1. a free-standing (101) film of 6 cation layers cut from rutile (P42/mnm) SnO2, with 3 HF taken up on each face per 27 Å² cell: PBEsol on r2SCAN+rVV10 geometries (remark: not checked against measurements) surface energy σ (mean of both faces, relative to the crystal and free HF at 0 K) -1.0 J/m2, energy relative to bulk rutile (P42/mnm) and isolated HF at 0 K -278.4 meV per cation, energy of adsorption on the initially bare film, per HF (negative when energetically favoured) -1.437 eV
2. α-cristobalite SiO2 (101) with silanol number αOH = 4.9 nm⁻² (single silanols), C atom (in a molecule with no bond to the surface; bonded to H, 2 C and Hf; one of 5 alike) of intact adsorbed HfCp(NMe2)3, coverage 0.61 per nm²: r2SCAN ΔSCF on r2SCAN+rVV10 geometries (remark: not checked against measurements) C 1s core-level shift (CLS) referenced to the C atom with H, 2 C and Hf neighbors in an isolated HfCp(NMe2)3 molecule 0.39 eV, initial-state part of the C 1s shift (relative to C bonded to H, 2 C and Hf in gaseous HfCp(NMe2)3) 1.07 eV, final-state (screening) part of the C 1s shift (relative to C bonded to H, 2 C and Hf in gaseous HfCp(NMe2)3) -0.68 eV
3. β-trisilicon tetranitride in #176, Rh in an interstitial position (Rh_{i}), net spin 2 μB at charge +1 and 1 μB at charge 0: HISS (remark: such values missed their lab check) vertical emission energy for recombination of a conduction band electron with the defect in charge state +1 1.97 eV, vertical absorption energy for exciting an electron from the defect at charge 0 to the conduction band 3.64 eV, vertical emission energy for radiative hole capture at charge state 0 2.98 eV, vertical optical transition energy for hole ionization at q = +1 4.66 eV
4. clean ruthenium (0001) surface, reaction [C5H14NSi]* + CoCp(CO)2 → C5H5* + [C5H14NSi]Co(CO)2* (CoCp(CO)2 = dicarbonyl(cyclopentadienyl)cobalt) at a full inhibitor layer of (dimethylamino)trimethylsilane (bound by SiMe3(NMe2) → SiC5H14N* + ½ H2; 1.9 per nm²), 1.57 nm² cell: optB88-vdW//r2SCAN+rVV10 (remark: not checked against measurements; from a constrained structure, not a true saddle) energy of the transition state with respect to the separated reactants 1.82 eV, activation barrier from the adsorbed state 2.31 eV
5. rhombohedral dibismuth tritelluride, Cu in an interstitial position (Cu_{i}): HSE06 + a hydrogenic model with r2SCAN's band mass (remark: a lower state may be missing; spin-orbit coupling matters here, and is left out; less sure for a partly filled d or f shell; this method missed its lab check) E(0/+) - E_VBM 0.83 eV, E_CBM - E(0/+) 0.00 eV
6. the reaction CH3CCHC* → CH2CCHC* + H* on Ni/Si-terminated NiSi(111): harmonic transition-state theory on rev-vdW-DF2 (remark: this method missed its lab check on barriers) log10 k_fwd (s⁻¹) at 200 °C -0.2, log10 k_fwd (s⁻¹) at 300 °C 1.9, log10 k_fwd (s⁻¹) at 400 °C 3.4, log10 of the reverse rate constant in s⁻¹ at 300 °C, per site at unit coverages 3.2
7. Cu2HfIn in #225, (111) top surface, current along [10-1], single crystal with fully diffuse surfaces: r2SCAN + a Boltzmann size-effect model (remark: not checked against measurements; its bulk resistivity comes from a calculation that missed its lab check) resistivity of a 5 nm wide square wire at 295 K 41.2 uOhm cm, resistivity of a 10 nm wide square wire at 295 K 26.3 uOhm cm, resistivity of a 20 nm wide square wire at 295 K 19.1 uOhm cm
8. otherwise H-terminated Si(001)-2×1, band of the antisymmetric deformation of SiH3 bonded to Ge (mixed with the antisymmetric deformation of SiH3 bonded to Si; 2 modes per cell) at the reacting site after the step Si2H6(g) → SiH3* + SiH3* (at the two atoms of one dimer (bare Si and bare Ge)), 2.4 nm² cell: r2SCAN+rVV10 (remark: not checked against measurements; this method's intensities are noisy on Si and Ge, and weak ones by twofold or more; the product may have lower forms) infrared band strength per cell for out-of-plane polarisation 5.5 km/mol
9. NH3 on N(CH3)2-precovered Mo(110) (2.7 N(CH3)2/nm²), 1.12 nm² cell: optB88-vdW//rev-vdW-DF2 (remark: the same calculation in rev-vdW-DF2 missed its lab check on clean surfaces) Ead (negative = bound) -0.89 eV, change in E_ads with respect to the pristine surface (positive = less strongly bound) 0.23 eV
10. amorphous InGaZnO4 of low density (4.75 g/cm³), O atom (neighbours Zn at 1.82 Å (which has 3 O), Ga at 1.84 Å (4 O), Zn at 1.94 Å (4 O); 2.92 Å from the defect) at an O vacancy holding one H (charge -1; as H on metal; the missing O was bonded to 1 Ga and 2 Zn; nearest metals Ga at 1.8 Å, Zn at 2.3 Å, Zn at 2.7 Å, In at 3.1 Å and Ga at 3.8 Å): HSE06 on r2SCAN geometries (remark: such values missed their lab check; a learned potential made the glass; metals trap two of the electrons, and in HSE06 such forms are almost never as stable as charge +1) electric quadrupole coupling constant C_Q of the O-17 nucleus 4.69 MHz, asymmetry ηQ of the quadrupole coupling tensor 0.49
11. adsorbate-free Ir(111), C atom (in C14H17Ru; bonded to 3 H and C; 3.3 Å above the adsorbate-free surface's top heavy atom) of reacted Ru(EtCp)2 (split into C14H17Ru (on Ir) and H (on Ir)), coverage 0.98 per nm²: r2SCAN+rVV10 (remark: other products may be lower) d_min(C–H) 1.09 Å, d_max(C–H) 1.10 Å, C-C bond distance 1.52 Å
12. bare W(110), (3-aminopropyl)triethoxysilane adsorbed, 1.13 nm² cell: transition-state theory on r2SCAN+rVV10 kB T² d ln k_des/dT for molecular desorption at 250 °C 2.86 eV, lg(A/s⁻¹) for desorption of the undissociated molecule, T = 250 °C 21.2, decadic logarithm of the molecular desorption rate constant in s⁻¹ at 150 °C -12.9, decadic logarithm of the molecular desorption rate constant in s⁻¹ at 250 °C -6.3, decadic logarithm of the molecular desorption rate constant in s⁻¹ at 350 °C -1.9, decadic logarithm of the molecular desorption rate constant in s⁻¹ at 450 °C 1.2
13. aqueous [Bi(HO2)2(H2O)4]⁺, roughly octahedral, singlet, ligand bound by 2 O, protonated at O ×2; ligand, in any protonation state: peroxide: ωB97M-V/SMD//B3LYP-D4 with no outer waters highest occupied MO energy -9.701 eV, E_LUMO (possibly a diffuse state) 0.492 eV, solvation energy from a continuum solvent model -393.7 kJ/mol, μ about the COM 12.13 D
14. an O vacancy near the interface of Si4O5N2 on Si(001), 0.8 Å into the amorphous Si4O5N2 from interface 1, total charge 0, reaction: among the atoms of Si-Si + H2, a step that breaks H-H and forms Si-H and Si-H: HSE06 hybrid DFT (remark: one path at one site in one model; a more direct path may be much lower; not checked against measurements) energy of the transition state with respect to the neutral site plus free H2 1.14 eV
15. amorphous In-Zn oxide (In:Zn = 1:1), O atom (neighbours In at 2.01 Å (which has 5 O), Zn at 2.08 Å (4 O), In at 2.12 Å (6 O), In at 2.38 Å (6 O)), defect-free, quenched sample 2, 1 eV broadening, energy scale calibrated to ZnO's measured peak: r2SCAN with half a core hole (remark: such values missed their lab check; a learned potential made the glass) rising-edge energy at 0.25 Mb in the O K-edge absorption spectrum 531.07 eV, O K-edge absorption centroid position in the 528–548 eV window 538.57 eV, energy position of peak 1 of 4 in the O K-edge X-ray absorption near-edge structure 533.1 eV, energy of the 2nd of 4 peaks in the O K-edge XANES 538.2 eV, O K-edge XANES peak position (peak 3 of 4) 540.2 eV, O K-edge NEXAFS peak position (4th of 4) 547.2 eV
16. single-atom Ga on a suspended graphene monolayer with a 21.8° misorientation tilt grain boundary built from pentagons and heptagons: HSE06+rVV10 on r2SCAN+rVV10 geometries (remark: the same calculation in r2SCAN+rVV10 missed its lab check) E_sheet + E_free atom − E_sheet+atom at the most stable site 1.74 eV, ETS − E_free atom for penetration through the sheet 5.83 eV, energy at the most stable site relative to an adatom on the pristine sheet -0.75 eV, energy at the top of the pass-through path measured from the adatom state on the pristine monolayer 6.83 eV
17. SiC in P63mc, interstitial F at the C core of the basal 90° Shockley partial, 4H polytype, Burgers vector 1/3⟨1-100⟩, line along ⟨11-20⟩, glide plane (0001), core structure: glide set, with the single-period reconstruction, one defect per 12.3 Å of line: HSE06 on r2SCAN geometries (remark: the same calculation in r2SCAN missed its lab check in Si; the clean core has a lower form, which was corrected for; the core shifts or is rebuilt, so it depends on the defects' spacing) defect–dislocation binding energy at midgap EF, q = +2 at the core and q = -1 in the bulk, positive for attraction 2.61 eV, defect–dislocation binding energy for q = +1, positive for attraction 3.72 eV, defect–dislocation binding energy for q = -1, positive for attraction 1.59 eV
18. S→Al substitution (S in place of Al) at the Σ3 (112)[1-10] symmetric tilt GB in CsCl-structure RhAl, one solute atom per 0.87 nm²: RPBE (remark: not checked against measurements) minimum segregation energy over all sites, relative to a substitutional site in bulk RhAl (negative if bound) -1.10 eV
19. ZB gallium monoarsenide, O in an interstitial position (O_{i}), neutral, 1e20 defects/cm³: r2SCAN + T-matrix and Boltzmann transport (remark: this method missed its lab check; rough, as an atom is too loosely held to be harmonic; its structure depends on the supercell's size) κ_lat(200 K) 42.6 W m-1 K-1, κ_lat(400 K) 23.1 W m-1 K-1, κ_lat(600 K) 15.6 W m-1 K-1
20. aqueous conversion of [Ru(C2H4N4)(H2O)5]³⁺ (octahedral, doublet, ligand bound by 1 ring N, protonated at ring N) to [Ru(C2H5N4)(OH)(H2O)4]³⁺ (octahedral, doublet, ligand bound by 1 ring N, protonated at ring N ×2), balanced by liquid water; ligand, in any protonation state: 3-amino-1,2,4-triazole: r2SCAN-D4/SMD//B3LYP-D4 with no outer waters (remark: not checked against measurements) standard Gibbs free energy change at 25 °C -2.4 kJ/mol
21. the gas-phase dissociative ionization e⁻ + NEtMe2 → NMe2 + C2H5⁺ + 2 e⁻, parent molecule: ethyldimethylamine: B2GP-PLYP-D3(BJ)//ωB97X-D3(BJ) (remark: this method's mean absolute error is over its lab check's limit) reaction threshold energy from thermochemistry at 0 K 11.27 eV
22. gas-phase dissociative electron attachment e⁻ + GaMe2Br → GaMe2 + Br⁻: r2SCAN-D4//ωB97X-D3(BJ) (remark: not checked against measurements) reaction threshold energy from thermochemistry at 0 K 0.80 eV
23. Si-substituted wurtzite AlN (cation-site fraction 6.25%) with compensating cation vacancies (cation-site fraction 2.08%), (0001) film at +1% biaxial strain, one quasi-random Al44Si3N48 cell: r2SCAN meta-GGA (remark: not checked against measurements) unit-cell parameter a 3.129 Å, lattice constant c 4.945 Å
24. the reaction TiI4* → TiI3* + I* on Si/Ti-terminated Ti5Si3(0001): optB88-vdW//rev-vdW-DF2 (remark: the same calculation in rev-vdW-DF2 missed its lab check; its magnetic state may differ from rev-vdW-DF2's; the program warned about an electronic state; the barrier may be far too high, as the path may not begin at the reactant's lowest pose; it probably has a faster way to split) activation barrier relative to the adsorbed reactant 0.72 eV